Computed values

Formula, Space group, System, Functional, Remark, Result
gaseous BBr3(py)⁺, -, "doublet, cation of: tribromo(pyridine)boron", ωB97X-D3(BJ), -, energy of zero-point vibrations 2.707 eV
"2×1-reconstructed Ge(001), otherwise H-terminated", -, "reaction SbH3(g) → SbH2* + H* (dissociative adsorption) at the two atoms of one dimer (bare Ge and bare Ge), in-plane supercell area 2.56 nm²", transition-state theory on rev-vdW-DF2//r2SCAN+rVV10, r2SCAN+rVV10 missed its lab check on barriers, "common logarithm of the barrier-crossing frequency per free site, in s⁻¹, from the gas at 1 Torr and 300 °C 2.9; common logarithm of the barrier-crossing frequency per free site, in s⁻¹, from the gas at 1 Torr and 400 °C 2.8; common logarithm of the barrier-crossing frequency per free site, in s⁻¹, from the gas at 1 Torr and 500 °C 2.7; log10 of the surface reaction rate constant in s⁻¹, starting from the adsorbed state, at 300 °C 8.4; log10 of the surface reaction rate constant in s⁻¹, starting from the adsorbed state, at 400 °C 8.9; log10 of the surface reaction rate constant in s⁻¹, starting from the adsorbed state, at 500 °C 9.3"
TiSi2, Fddd, "P migration by the interstitial mechanism, at rest P takes a site of Si and pushes that atom out, with a the shortest axis and c the longest", RPBE on rescaled r2SCAN geometries, "not checked against measurements; a lower, broken-up form of the interstitial isn't counted; an unconverged hop may be higher; the path seems to pass a lower site, so the real barrier is higher", diffusion barrier along [100] without ZPE correction 0.15 eV; migration energy E_m along [100] including r2SCAN ZPE 0.14 eV
am-In2O3, -, "O atom (of a hydroxyl; neighbours In at 2.23 Å (which has 6 O), In at 2.28 Å (6 O), In at 2.29 Å (6 O); H at 0.986 Å; 0.99 Å from the defect) at interstitial H (charge +1; as a hydroxyl; nearest metals In at 2.9 Å, In at 2.9 Å, In at 2.9 Å, In at 3.1 Å and In at 3.1 Å), broadening width 1 eV, energies corrected to reproduce the experimental peak in ZnO", r2SCAN with a full core hole, not checked against measurements; a learned potential made the glass, maximum cross-section σ_max of the 1st of 2 O K-edge absorption peaks 0.95 Mb; O K-edge XAS peak cross-section (peak 2 of 2) 1.20 Mb
bilayer of WSSe (S-W-Se from the bottom) on WSe2 midway between AbA BcB and AbA CaC stacking, -, "site order bottom to top, uppercase = anion, coherently strained layers", r2SCAN+rVV10, not checked against measurements, E − E(AbA BcB) 17.66 meV per unit cell; d_int (distance between the layers' facing atomic planes) 3.299 Å; electrostatic potential jump from the vacuum below to the vacuum above 647.7 mV
rearranged OH-bearing amorphous InGaZnO4 surface at an adsorbed HF coverage of 6.9 nm⁻², -, 1.16 nm² slab cell, r2SCAN+rVV10, "a rebuilt layer, which a real surface needn't reach; one patch of a glass that a learned potential made", "⟨q_Bader⟩ before modification, surface In sites taking up 1 added F 1.93 e; mean Bader charge of surface In bonded to 1 added F, after modification 1.99 e; pre-modification average In–O back-bond distance (bonds that remain unbroken) at surface In sites that bind 1 added F 2.139 Å; mean d(In–O) of intact back bonds, post-modification, surface In with 1 added F 2.199 Å"
"thermal ALD of TaSi2 on Si-terminated TaSi2(10-12) from TaI5, then SiH3CH3", -, "doses: 10 Pa for 2 s then 100 Pa for 10 s, with 5 s purges", a mean-field microkinetic model on RPBE//rev-vdW-DF2 (worse than guessing on published processes), "this model missed its lab check; growth from the precursor alone may be false; saturation is unsure, as dense layers rebuild the surface; no growth of TaSi2, with solid C favoured; that may be false, as this functional puts deposition too far uphill", net Si gain per ALD cycle at a substrate temperature of 200 °C 0.00 atoms/nm²; net Ta gain per ALD cycle at a substrate temperature of 200 °C 0.00 atoms/nm²
cleavage of the C2HF3–F bond in gas-phase CHF2CF2, -, "parent molecule: 1,1,2,2-tetrafluoroethyl radical", r2SCAN-D4//ωB97X-D3(BJ), not checked against measurements, bond cleavage energy at 0 K 2.75 eV
amorphous In-Ga-Zn oxide (In:Ga:Zn = 5:1:6), -, "In atom (neighbours O at 2.03, 2.13, 2.22 and 2.24 Å; H at 1.85 Å; nearest metal Ga at 2.85 Å; 1.85 Å from the defect) at an O vacancy holding one H (charge -1; as H on metal; the missing O was bonded to 1 In, 1 Ga and 2 Zn; nearest metals Zn at 2.0 Å, In at 2.1 Å, Zn at 2.3 Å, Ga at 2.4 Å and Zn at 2.9 Å)", HSE06 ΔSCF on r2SCAN geometries, "not checked against measurements; a learned potential made the glass; it may ionize in a larger cell; metals trap two of the electrons, and in HSE06 such forms are almost never as stable as charge +1; without the cell's charged background, about 0.2 eV higher per unit of positive charge", In 3d core-level binding energy shift relative to the In average in the defect-free film -0.18 eV
CH3C(O)NCH/Cu(111) adsorption system, -, -, r2SCAN+rVV10//rev-vdW-DF2, the same calculation in rev-vdW-DF2 missed its lab check, "E_f (vs. CH4(g), NH3(g), H2O(g), H2(g)) 4.80 eV"
isolated system of one neutral chlorine atom and one neutral potassium atom, -, "state: lowest found, ratio: interaction energy / unscreened nuclear repulsion energy", scalar-relativistic r2SCAN, not checked against measurements, ratio of the interatomic potential to the unscreened nuclear Coulomb repulsion at 1.6 Å 0.00292; ratio of the interatomic potential to the unscreened nuclear Coulomb repulsion at 1.8 Å 0.000758; ratio of the interatomic potential to the unscreened nuclear Coulomb repulsion at 2 Å -0.000691; ratio of the interatomic potential to the unscreened nuclear Coulomb repulsion at 2.2 Å -0.00161
an extra Cu atom in organosilicate glass (SiCOH) with two methyl groups to three Si, -, "charge +1, mean over cells' lowest sites", r2SCAN, the glass is a bond-switching model, "Bader effective charge of Cu, positive for electron loss 0.73 e; total spin moment of the cell 0 μB"
atomic Ti adsorbed on Si/Ti-terminated Ti5Si3(0001), -, -, rev-vdW-DF2, -, shortest bond between an Ti atom of the adsorbate and an Ti atom of the surface 2.49 Å; closest Ti(ads)–Si(surf) contact 2.57 Å
MoOCl_ads → MoO_ads + Cl_ads on silicon-terminated tetragonal MoSi2(112), -, -, optB88-vdW//rev-vdW-DF2, this method puts whole depositions too far uphill, ΔE_rxn (species adsorbed separately) 0.14 eV
the reaction SiN(CH3)2* + H* → HN(CH3)2* + Si* on Si-terminated PtSi(011) (axes b < a < c), -, -, RPBE//rev-vdW-DF2, "the saddle is only one stage's, and another may be higher; DFT didn't follow the whole path", reaction barrier referenced to the separately adsorbed reactants 1.27 eV
gaseous IrCl3⁻, -, "doublet, anion of: iridium trichloride", ωB97X-D3(BJ), a ground state's spin is unsure, energy of zero-point vibrations 0.085 eV
gas-phase reaction BiMe2(SH) → BiMe2 + SH, -, -, a collision-limit estimate on ωB97M-V//PBE0-D3(BJ), not checked against measurements, upper-limit estimate of log10(k_∞ / s⁻¹) at T = 200 °C -9.8; upper-limit estimate of log10(k_∞ / s⁻¹) at T = 300 °C -5.1; upper-limit estimate of log10(k_∞ / s⁻¹) at T = 400 °C -1.8
missing O atom near the interface of amorphous Al2O3 with amorphous InGa3Zn2O8, -, "site with 2 Ga and 2 Zn neighbors in amorphous InGa3Zn2O8, 5.0 Å away from interface 1", HSE06, one site in one model, "total spin magnetization in charge state +2 0.00 μB; minimum cross-vacancy Zn-Ga distance, q = +2 3.11 Å"
amorphous In-Ga-Zn-O (In:Ga:Zn = 1:2:1), -, "Zn atom (bonded to 4 O at 1.93 to 2.01 Å), pristine, quenched model 1", r2SCAN with semicore states, such values missed their lab check; a learned potential made the glass, nuclear quadrupole coupling constant C_Q of ⁶⁷Zn -16.3 MHz
gas-phase dissociative electron attachment e⁻ + IrCp(CO)(NMe3) → IrCp(CO)⁻ + NMe3, -, -, r2SCAN-D4//ωB97X-D3(BJ), not checked against measurements, thermochemical threshold at 0 K 0.00 eV
maslovite (BiPtTe), -, relaxed using the r2SCAN functional, LAK + Boltzmann transport with a constant mean free path, "the same calculation in r2SCAN missed its lab check; without dispersion, so weakly bound layers or chains may lie too far apart; the mean Hall coefficient's sign depends on the scattering that is assumed", ordinary low-field Hall coefficient R_H at 295 K (negative for electrons) 0.076 ×10⁻¹⁰ m³/C
monoclinic HfZrO4 (HZO), Pc, "Zr vacancy (V_Zr), polar orthorhombic phase, Hf and Zr in alternate (001) planes, charge -1, spin 1/2, about C1 symmetry, nucleus: Hf with 7 O at 2.05 to 2.32 Å, 4.18 Å from the atom with the most spin", HSE06, the state is in doubt; the isotropic part lacks core polarization, isotropic component of the ¹⁷⁷Hf hyperfine tensor 1.05 MHz; axial part (A∥ − A_iso)/2 of the ¹⁷⁷Hf hyperfine tensor 0.17 MHz
aqueous half-reaction [Ru(NH3)2(H2O)4]³⁺ + e⁻ ⇌ [Ru(NH3)2(H2O)4]²⁺, -, -, PBE0-D3(BJ)/SMD//B3LYP-D4 with 12 explicit outer waters, the method's mean absolute error on like measurements is 0.19 V, E°_red (vs. SHE) 0.13 V
reaction Rh(hfac)* + O* → Rh* + CF3C(O)2CHC(CF3)O* on Rh(111), -, hfac: hexafluoroacetylacetonate, harmonic transition-state theory on RPBE//rev-vdW-DF2, "the saddle is only one stage's, and another may be higher; DFT didn't follow the whole path", "log10(k_f/s⁻¹) at 200 °C, per site at unit coverages -1.9; log10(k_f/s⁻¹) at 300 °C, per site at unit coverages 0.7; log10(k_f/s⁻¹) at 400 °C, per site at unit coverages 2.5; log10 of the reverse rate coefficient in s⁻¹ per surface site at 300 °C, for unit coverages of the reacting species 9.1"